Simulation summary

compound	space group	case	functional	remark	substitutional energy [eV]
orthorhombic Ga3AlPSb3	Amm2	Ge atom occupying a Sb lattice site (GeSb) (next to 4 Ga), substitution level 1/12	SevenNet-l3i5 (machine-learned potential)	-	-0.03
orthorhombic Hf2CoAl8	Cmmm	In atom occupying an Al lattice site (InAl) (site 1 of 3), substitution level 1/24	MACE-MPA-0 (machine-learned potential)	-	0.68
reidite (zirconium orthosilicate)	-	Cr atom occupying a Zr lattice site (CrZr), substitution level 1/8	GGA-PBEsol	-	7.65
TiCu6GeSe8	I-4m2	I substituting for Se (next to 3 Cu and 1 Ti), 1 in 16	DFT-LDA	doubtful: it includes the strain energy of another functional's geometry	-0.71
orthorhombic Pd5Au2Ag	Pbam	Cd atom occupying an Ag lattice site (CdAg), substitution level 1/4	HSE06 hybrid DFT	-	-1.21
trigonal Ti6MnP2	P31m	W atom occupying a Ti lattice site (WTi) (12-fold site), substitution level 1/18	r2SCAN+rVV10+SOC	doubtful: it includes the strain energy of another functional's geometry	0.48
orthorhombic In6GaPAs6	Imm2	Mg atom occupying an In lattice site (MgIn) (site 4 of 6), substitution level 1/12	GGA-PBEsol	-	0.15
rhombohedral Zn3Si3WO12	R3	Hg atom occupying a Zn lattice site (HgZn), substitution level 1/6	OFR2	doubtful: it includes the strain energy of another functional's geometry	2.53
monoclinic BaLa5Sb6	C2/m	Hf atom occupying a La lattice site (HfLa) (site 3 of 3), substitution level 1/15	r2SCAN meta-GGA	-	1.69
rhombohedral PtPd3Ga4	R3	Al atom occupying a Ga lattice site (AlGa) (next to 6 Ga, 6 Pd and 1 Pt), substitution level 1/16	r2SCAN+SOC	doubtful: it includes the strain energy of another functional's geometry	-0.55
hexagonal Sc3C2Sb	P6_3/mmc	W atom occupying a Sc lattice site (WSc) (3-fold site), substitution level 1/18	PET-MAD-S 1.6 (machine-learned potential)	-	0.21
hexagonal Zr5FeSb3	P6_3/mcm	Mn atom occupying a Fe lattice site (MnFe), substitution level 1/4	GGA-PBEsol	-	0.48
Ba2PN3	P-1	Sr substituting for Ba (11-fold site), 1 in 12	PET-OMAD-S (machine-learned potential)	-	-0.28
tetragonal Nb2Ni9Cu	P4/mmm	vanadium atom occupying a Nb lattice site, substitution level 1/8	r2SCAN meta-GGA	-	0.25
orthorhombic HfPtSi	Pnma	Ge atom occupying a Si lattice site (GeSi), substitution level 1/8	r2SCAN meta-GGA	-	0.58
monoclinic Sc6BSe5	C2/m	Br atom occupying a Se lattice site (BrSe) (site 3 of 3), substitution level 1/15	GGA-PBEsol	-	1.01
NaBaIrH6	F-43m	Mn substituting for Ir, 1 in 4	MS0	doubtful: it includes the strain energy of another functional's geometry	2.18
ZrAuGa	Pnma	Pb substituting for Ga, 1 in 8	r2SCAN meta-GGA	-	1.62
Mg3Rh3Bi	R-3m	Au substituting for Bi, 1 in 4	TM	doubtful: it includes the strain energy of another functional's geometry	0.03
WCoGe	P31m	Sb substituting for Ge (9-fold site), 1 in 9	GGA-PBEsol	-	1.10
Sr2ScSbO6	C2/m	Sn substituting for Sb, 1 in 4	r2SCAN+D3(BJ)	-	2.01
AgCuSn	F-43m	In substituting for Ag, 1 in 8	HSE06 hybrid DFT	-	-0.46
SrSc2O4	Cmcm	Y substituting for Sr, 1 in 6	GGA-PBEsol	-	-0.63
rhombohedral InAl4AsSb4	R3m	Mg atom occupying an In lattice site (MgIn), substitution level 1/4	r2SCAN meta-GGA	-	-0.02
tetragonal FePdNi2N	P4/mmm	Al atom occupying a Fe lattice site (AlFe), substitution level 1/6	SevenNet-l3i5 (machine-learned potential)	-	-1.60
B2 PdIn	-	Mn atom occupying a Pd lattice site (MnPd), substitution level 1/16	PET-OMat-S (machine-learned potential)	-	1.29
WPt6Au	P4/mmm	Ga substituting for Au, 1 in 4	r2SCAN meta-GGA	-	-1.59
rhombohedral Ga4NP3	R3m	Sb atom occupying a P lattice site (SbP) (site 2 of 3), substitution level 1/12	SevenNet-l3i5+D3(BJ) (machine-learned potential)	-	1.31
Sn3PtS4Se4	Pm	Bi substituting for Sn (next to 3 S and 3 Se), 1 in 6	DFT-LDA	doubtful: it includes the strain energy of another functional's geometry	1.28
tetragonal Pd7CuAs2	I4/mmm	Ge atom occupying an As lattice site (GeAs), substitution level 1/6	PET-OMat-S (machine-learned potential)	-	-0.31
tetragonal YC2	I4/mmm	B substituting for C, 1 in 16	HSE06 hybrid DFT	-	0.38
tetragonal Ba2Zn4In3Sn	P-4m2	Al atom occupying a Zn lattice site (AlZn) (site 2 of 3), substitution level 1/16	vdW-DF3-opt1	doubtful: it includes the strain energy of another functional's geometry	-0.04